DFT results

| Compound | Space group | Method | Density of states within about 0.2 eV of the Fermi level [states/eV per atom] | Spin polarisation near the Fermi level [%] | Largest spin moment on one atom [μB] |
|---|---|---|---|---|---|
| UCuP$_{2}$ (uranium copper phosphide) | I4/mmm, #139 | PBEsol | 1.299 | 62.13 | 1.332 |